Ca1 Hg2 [P6/mmm, #191] / r²SCAN / DOS near EF (about ±0.4 eV): 0.433 states/eV per atom
F6 Ni1 Rh1 [R-3, #148] / r²SCAN / maximum local spin moment: 1.806 μ_B
Al3 In1 O16 W4 [P-1, #2] / GGA-PBEsol / DOS near EF (about ±0.4 eV): 0.441 states/eV per atom / energy of mixing ΔE_mix (reference states: WAlO4 and WInO4, both in space group I41/a): 26.61 meV per atom
Nb1 Sn1 (001) [Cmcm, #63], t_film = 17.7 Å / optB88-vdW / E_vac − EF: 4.09 eV
C1 Fe2 La1 Si2 Y1 [Cm, #8] / LDA (remark: doubtful: it includes the strain energy of another functional's geometry) / formation energy per atom: -0.70 eV/atom
NbRhAs2 [Pnma] / GGA-PBEsol / DOS near EF (about ±0.4 eV): 0.472 states/eV per atom
FeAl3Si2 [Pbcn], Zn substituting for Fe, 25% Zn / r²SCAN / length of lattice vector a: 6.021 Å / cell parameter along the b axis: 6.011 Å / lattice constant c: 9.736 Å / avg. dopant–NN distance (10 neighbors): 2.624 Å / volume change per atom: 3.258 %
CaZrSiGeO7 [P1] / GGA-PBEsol (remark: doubtful) / hole effective mass (harmonic mean over directions): 3.117 m_e
Ga2 La1 Pd1 Si1 [Imm2, #44] / r²SCAN / DOS near EF (about ±0.2 eV): 0.242 states/eV per atom
Mg3Ir2Ag [P4/mmm] / r²SCAN / atomic volume: 15.7 Å^3/atom
alpha-NiMoO4 [C2/m, #12], substitutional zirconium on the molybdenum site (site 2 of 2), 1/4 substitution / BEEF-vdW (remark: doubtful: it includes the strain energy of another functional's geometry) / substitutional energy: -0.89 eV
Ag6 Ca2 Zn1 (10-10) [P-3m1, #164], t_film = 10.1 Å / HSE06 (remark: doubtful) / DOS near EF (about ±0.2 eV): 0.338 states/eV per atom